Calculated properties

We ran DFT-r2SCAN on KPbBi [P-6m2] and found that its cell volume per atom is 34 A^3/atom.
We ran DFT-r2SCAN on Ca$_{2}$La$_{3}$N$_{3}$H$_{4}$ [#166] (remark: the magnetic order is undecided) and found that its magnetization M is 0.0 μ_B/atom.
We ran a learned potential, Reuss's bound at 300 K, on a structure that the potential relaxed and DFT didn't on CaAgSb [F-43m] and found that its MLIP-predicted bulk modulus (Reuss average) at 300 K is 54 GPa.
We ran anisotropic Eliashberg theory in PBEsol on AcIrIn5 [P4/mmm] and found that its superconducting transition temperature from anisotropic Eliashberg theory is 0.0 K.
When (CF$_{4}$)(ClF$_{3}$) [#8] is calculated with DFT-HSE06, the calculated minimum vertical gap between the valence and conduction bands is 4.87 eV.
We ran DFT-HSE06 on SrThAs2 [R-3m] and found that its calculated E$_{gap}$ is 0.7 eV.
We ran PBEsol with the coupling to phonons on Ba$_{2}$Au$_{2}$GeSi [#187] and found that its Sommerfeld constant γ is 20.49 mJ/(mol K²).
When Y$_{6}$Cu$_{3}$I$_{25}$ [#8] is calculated with r²SCAN+rVV10, the cell volume per atom is 42 A^3/atom.